DFT results

## a-SbTeS (atomic ratio Sb:Te:S = 5:45:50)
r2SCAN+rVV10 results
remark: a learned potential made the glass
ρ: 4.328 g/cm³
Young's modulus (Y): 16.3 GPa
CN_avg: 2.22
average bond length: 2.520 angstrom
per-atom formation energy: 0.101 eV atom⁻¹

## a-Si–Al–Y–O–N (22 at.% Si, 16.3 at.% Al, 2 at.% Y, 35.8 at.% O and 23.9 at.% N)
a learned potential results
ρ: 2.967 g/cm³
atomic number density: 83.34 atoms/nm³
average cation CN: 4.24

## amorphous Co75B20Ti5
DFT (r2SCAN) results
remark: a learned potential made the glass
ρ: 8.116 g/cm³
CN_avg: 12.2
average bond length: 2.417 angstrom
per-atom formation energy: -0.0111 eV atom⁻¹

## a-Zr₁₇.₅Ti₉.₇Nb₅.₂O₆₇.₅
r2SCAN+rVV10 results
remark: a learned potential made the glass
ρ: 4.899 g/cm³
Young's modulus (Y): 115 GPa
mean coordination of the cations: 6.12
average bond length: 2.054 angstrom
per-atom formation energy: -3.40 eV atom⁻¹

## a-Sb₄SeS₅
r2SCAN+rVV10 results
remark: a learned potential made the glass
ρ: 4.228 g/cm³
Young's modulus (Y): 17.1 GPa
CN_avg: 2.51
average bond length: 2.520 angstrom
per-atom formation energy: -0.215 eV atom⁻¹

## a-Si–O–N (39.6 at.% Si, 23 at.% O and 37.5 at.% N)
r2SCAN+rVV10 results
remark: a learned potential made the glass
ρ: 2.924 g/cm³
Young's modulus (Y): 202 GPa
mean coordination of the cations: 4.04
average bond length: 1.711 angstrom
per-atom formation energy: -1.68 eV atom⁻¹

## a-GeSiTeSe (atomic ratio Ge:Si:Te:Se = 43:8:25:24)
r2SCAN+rVV10 results
remark: a learned potential made the glass
ρ: 4.878 g/cm³
Young's modulus (Y): 30.8 GPa
CN_avg: 3.02
average bond length: 2.553 angstrom
per-atom formation energy: -0.0360 eV atom⁻¹

## a-GeAsSbTe (atomic ratio Ge:As:Sb:Te = 5:45:20:30)
r2SCAN+rVV10 results
remark: a learned potential made the glass
ρ: 5.477 g/cm³
Young's modulus (Y): 24.2 GPa
CN_avg: 2.82
average bond length: 2.660 angstrom
per-atom formation energy: 0.0827 eV atom⁻¹

## amorphous ZrCu alloy (atomic ratio Zr:Cu = 73:27)
DFT (r2SCAN) results
remark: a learned potential made the glass
ρ: 6.914 g/cm³
CN_avg: 12.2
average bond length: 3.054 angstrom
per-atom formation energy: 0.0188 eV atom⁻¹

## a-GeSiTeS (atomic ratio Ge:Si:Te:S = 5:15:45:35)
r2SCAN+rVV10 results
remark: a learned potential made the glass
ρ: 3.930 g/cm³
Young's modulus (Y): 14.7 GPa
CN_avg: 2.46
average bond length: 2.419 angstrom
per-atom formation energy: -0.249 eV atom⁻¹

## a-SiTe₃
r2SCAN+rVV10 results
remark: a learned potential made the glass
ρ: 4.727 g/cm³
Young's modulus (Y): 17.0 GPa
CN_avg: 2.54
average bond length: 2.595 angstrom
per-atom formation energy: 0.0399 eV atom⁻¹

## amorphous silicon dioxide
a learned potential results
ρ: 2.175 g/cm³
atomic number density: 65.40 atoms/nm³
average cation CN: 4.001